We ran TM on LuLa$_2$O$_3$ (P$\bar{3}$m1) and found that its volume per atom is 15.5 Å³/atom. We ran r2SCAN on YGa4BN6 (P3m1) and found that its lowest optical phonon frequency at Γ (imaginary shown as negative) is -239.7 cm⁻¹, its average electronic part of the relative permittivity is 6.007, its long-wavelength index of refraction (isotropic average) is 2.451 and its birefringence Δn (n$_e$ − n$_o$) is -0.130. When CuAuLaCa (P3m1) (fixed CaLaIrCu cell) is calculated with r2SCAN, the ⟨d$_{NN}$⟩ is 2.718 angstrom and the average distance from the Au site to its 2 nearest neighbors is 2.527 angstrom. We ran PET-MAD-S 1.6 (machine-learned potential) on ordered Ta$_{0.5}$Nb$_{1.5}$Ni (Amm2) (-0.8% biaxial strain parallel to (100)) (remark: without LO-TO splitting) and found that its maximum zone-center phonon frequency (no LO-TO splitting) is 260 cm⁻¹. We ran HSE06 on ZnPb$_3$STe$_3$ (Amm2) and found that its volume per atom is 32.5 Å³/atom. When Li3BrI2 (Imm2) is calculated with r2SCAN, the average electronic part of the relative permittivity is 2.931 and the long-wavelength index of refraction (isotropic average) is 1.712. We ran BLYP on Cu$_2$PtMn (I4/mmm) (uniaxial strain ε = +4.5% along [110]) and found that its net magnetic moment μ is 1.03 μB per atom. When Rh$_2$Ru (Immm) is calculated with LDA (remark: doubtful: it includes the strain energy of another functional's geometry), the E$_{form}$ is 0.02 eV/atom. We ran r2SCAN on Ta3Sn2PbSe6 (P-62m) and found that its calculated bandgap energy is 0.00 eV. When Cu2Al2S2TeSe (P1) is calculated with B3PW91, the calculated lowest direct band-gap energy E$_{dir}$ is 2.655 eV. When ordered Sc$_{0.5}$In$_{0.5}$N (R$\bar{3}$m) is calculated with HSE06, the calculated bandgap energy is 3.06 eV. We ran r2SCAN+D4 on ordered In$_{0.5}$Ga$_{0.5}$N (Cm) and found that its E$_{form}$ is -0.37 eV/atom.